First-principles data

According to r2SCAN with HSE06 band edges, Ta on Pd's site in Ta2Pd3Se8 (Pbam) (site 4g at 0.14 0.28 0) (remark: further charges may be stable) has an E(+/2+) - E_VBM of 0.14 eV, an E_CBM - E(+/2+) of 1.10 eV, an E(0/+) - E_VBM of 1.19 eV and a donor ionization energy (0/+) of 0.05 eV.
According to DD-RSH-CAM, the point defect Hᵢ in Ga₅As₃S₃ (Pmm2) has an E(−/+) - E_VBM of 1.83 eV and an E_CBM - E(−/+) of 0.15 eV.